First-principles data

When an ordered monolayer of the thiol C8H18S (R-SH → RS* + ½ H2, R = octyl) on unmodified niobium (110) (areal density 4.34 nm⁻², 1-molecule supercell) is calculated with rev-vdW-DF2 (remark: this kind of calculation missed its lab check), the film thickness from the topmost atom of the uncoated substrate to the topmost atom of the monolayer, ignoring hydrogen is 10.2 angstrom. When an ordered monolayer of the phosphonic acid C11H25O3P (R-PO(OH)2 → RPO3H* + H*, R = undecyl, H* on a surface anion) on bare ZnO(10-10) in the wurtzite structure (areal density 2.98 nm⁻², 1-molecule supercell) is calculated with rev-vdW-DF2 (remark: this kind of calculation missed its lab check), the film thickness from the topmost atom of the uncoated substrate to the topmost atom of the monolayer, ignoring hydrogen is 10.7 angstrom. When an ordered monolayer of the carboxylic acid C13H23F3O2 (R-COOH → RCOO* + ½ H2, R = 12,12,12-trifluorododecyl) on unmodified nickel (111) (areal density 3.21 nm⁻², 1-molecule supercell) is calculated with rev-vdW-DF2 (remark: this kind of calculation missed its lab check), the film thickness from the topmost atom of the uncoated substrate to the topmost atom of the monolayer, ignoring hydrogen is 12.8 angstrom. We ran rev-vdW-DF2 on an ordered monolayer of the thiol C8H18S (R-SH → RS* + ½ H2, R = octyl) on unmodified RuAl (110) surface (areal density 3.99 nm⁻², 1-molecule supercell) (remark: this kind of calculation missed its lab check; r2SCAN+rVV10's magnetism here may be an artefact) and found that its film thickness from the topmost atom of the uncoated substrate to the topmost atom of the monolayer, ignoring hydrogen is 9.3 angstrom. When an ordered monolayer of the phosphonic acid C11H25O4P (R-PO(OH)2 → RPO3H* + ½ H2, R = 11-hydroxyundecyl) on unmodified platinum (111) (areal density 3.75 nm⁻², 1-molecule supercell) is calculated with rev-vdW-DF2 (remark: this kind of calculation missed its lab check), the film thickness from the topmost atom of the uncoated substrate to the topmost atom of the monolayer, ignoring hydrogen is 12.7 angstrom.